First-principles data

LiYSeTe [P3m1]
functional: GGA-PBEsol
electron band mass: 0.80 mₑ

Li₂HgSiSe₄ [I4̄2m]
functional: PBEsol+U
electron band mass: 0.16 mₑ

RaMg₂SeS₂ [Immm]
functional: TASK
electron band mass: 0.43 mₑ

CdAu₂F₈ [C2/m]
functional: r2SCAN+rVV10
remark: doubtful
electron band mass: 1.43 mₑ

SrZn2P2 [P-3m1], at 12 GPa
functional: r²SCAN
electron band mass: 0.34 mₑ

Cu₂GaBTe₂Se₂ [C2]
functional: TASK
electron band mass: 0.26 mₑ

BaBiPO₆ [P312]
functional: r²SCAN
electron band mass: 0.51 mₑ

Sr2Sn3O8 [C2/m]
functional: r2SCAN+D3(BJ)-ATM
electron band mass: 0.36 mₑ

SrCa₅Se₆ [C2/m]
functional: GGA-PBEsol
remark: doubtful
electron band mass: 0.37 mₑ

ScNaTe2 [P-3m1]
functional: LDA
electron band mass: 0.67 mₑ

Mg2Cl3Br [Pmm2]
functional: GLLB-SC
electron band mass: 0.42 mₑ

AuCu₃O₂ [P2]
functional: HSE06
electron band mass: 1.14 mₑ

SrCd₂TeO₆ [R3̄]
functional: optPBE-vdW
electron band mass: 0.29 mₑ

Cu₂GaBS₄ [I4̄]
functional: TASK
electron band mass: 0.45 mₑ

CsHSe [Pm]
functional: rev-vdW-DF2
electron band mass: 0.40 mₑ

Pb₂CdSnSe₄ [R3̄m]
functional: r²SCAN
electron band mass: 0.15 mₑ

CsCuCdTe₂ [Cmme]
functional: GGA-PBEsol
remark: doubtful
electron band mass: 0.39 mₑ

Ga₂TaNbO₈ [P2]
functional: HSEsol+SOC
electron band mass: 0.99 mₑ

Ca2MgO3 [P-3m1]
functional: GGA-PBEsol
electron band mass: 0.66 mₑ

AgCuIn₂SeSTe₂ [P1]
functional: HSE06
electron band mass: 0.10 mₑ

CsMg4P3 [P4/mmm]
functional: vdW-DF3-opt1
electron band mass: 0.35 mₑ

rock salt caesium fluoride [Fm3̄m], [001] axis strained uniaxially by -0.8%
functional: LDA
electron band mass: 0.40 mₑ

YSc2In2N5 [I4/mmm]
functional: r²SCAN
electron band mass: 0.38 mₑ

InAlSe₂ [Cc]
functional: LDA
electron band mass: 0.25 mₑ

Li2TlAsS4 [I-42m]
functional: HSE06
electron band mass: 0.79 mₑ

In4Ga3P3As4 [R3m]
functional: r²SCAN
electron band mass: 0.04 mₑ

CaInICl2 [Cmc21]
functional: GGA-PBEsol
remark: doubtful
electron band mass: 0.59 mₑ

Al6PSb5 [Pmm2]
functional: LDA
electron band mass: 0.19 mₑ

LaTaSe₄ [Cmc2₁]
functional: r²SCAN
remark: doubtful
electron band mass: 0.41 mₑ

Na2Ag2TiS4 [C222]
functional: HSE06
electron band mass: 0.63 mₑ

Mg3HfTi2Ir3Ga3 [Imm2]
functional: rev-vdW-DF2
remark: doubtful
electron band mass: 2.14 mₑ

MgMn₂O₈ [P3̄m1]
functional: mTASK
electron band mass: 3.40 mₑ